DFT results

| compound | case | theory | remark | average effective coordination number of In | mean In bond distance [Å] | average atoms-in-molecules (AIM) charge on indium [e] | In–In NN distance [Å] | shortest In–V_O distance [Å] | mean per-bond change in bond vector at large distances from the dopants [Å] |
|---|---|---|---|---|---|---|---|---|---|
| free-standing (101) slab of tetragonal (P42/nmc) ZrO2 with 6 cation layers | indexed on a 3.6 × 3.6 × 5.2 Å cell, bare, doped with 2 In for Zr and 1 O vacancy per 45 Å² cell, dopants in the outermost cation layer | r2SCAN+rVV10 | not checked against measurements | 4.95 | 2.168 | 1.94 | 3.52 | 2.26 | 0.01 |
| a free-standing (101) film of 6 cation layers cut from anatase (I41/amd) TiO2 | 2×1 cell, bare, doped with 2 In for Ti and 1 O vacancy per 39 Å² cell, dopants in the outermost cation layer | r2SCAN+rVV10 | not checked against measurements | 4.9 | 2.109 | 1.94 | 3.06 | 1.01 | 0.01 |